{"formula": "Cs2KAs", "sg": "P63/mmc", "xc": "r2SCAN+rVV10", "enthalpy of formation [eV atom⁻¹]": -0.48}
{"formula": "tetragonal CsFeO2", "sg": "#122", "xc": "HSE", "enthalpy of formation [eV atom⁻¹]": -1.74}